Calculated properties

Within SCAN+rVV10, CsAlH4 (space group F-43m) is found to have an electron effective mass of 0.86 m_e.
Within HLE16, Bi2OTe2 (space group C2/m) is found to have an electron effective mass of 0.28 m_e.
Sc2PbSnO6 (space group R3) was studied in DFT-PBEsol, where its electron effective mass equals 0.75 m_e.
Cd4BeTe5 (space group R3m) was studied in DFT (r2SCAN), where its electron effective mass equals 0.12 m_e.
Within hybrid DFT (HSE06), Sc2SbAsSe6 (space group Pm) is found to have an electron effective mass of 0.76 m_e.
Within hybrid DFT (HSE06), MgZn2Cd3Se3Te3 (space group Cm) is found to have an electron effective mass of 0.14 m_e.
Ca2AgInS4 (space group Cm) was studied in DFT (r2SCAN), where its electron effective mass equals 0.24 m_e.
ScPdAs (space group F-43m) was studied in MS2, where its electron effective mass equals 0.50 m_e.